Simulation summary

transition-state theory on HSE06-D3(BJ)//r²SCAN+rVV10 gives the reaction O-Cu(dmap)* + H2 → O-CuH* + Hdmap (co-reactant's ligand exchange; following O-H* + Cu(dmap)2 → O-Cu(dmap)* + Hdmap; the grafted Cu is bonded to one O and one OH of the surface; dmap = 1-dimethylamino-2-propoxo) on α-cristobalite SiO2(101) with 4.9 single silanols per nm² (1.63 nm² cell) (remark: r2SCAN+rVV10 missed its lab check on barriers; the products lie above the transition state; the reference surface relaxed to a lower form) a log10 of the gas-surface reaction rate in s⁻¹ per free site at a reactant gas pressure of 1 Torr and 100 °C of -11.0, a log10 of the gas-surface reaction rate in s⁻¹ per free site at a reactant gas pressure of 1 Torr and 200 °C of -7.8, a log10 of the gas-surface reaction rate in s⁻¹ per free site at a reactant gas pressure of 1 Torr and 300 °C of -5.7 and a log10 of the gas-surface reaction rate in s⁻¹ per free site at a reactant gas pressure of 1 Torr and 400 °C of -4.3.